Calculated properties

DFT (PBE) run on L10 FeNi (space group P4/mmm) finished: enthalpy of formation = -0.06 eV/atom
DFT (LDA) run on monoclinic Au₃AlGa₂S₃Se₃ (space group Cm) (remark: doubtful: it includes the strain energy of another functional's geometry) finished: enthalpy of formation = -0.32 eV/atom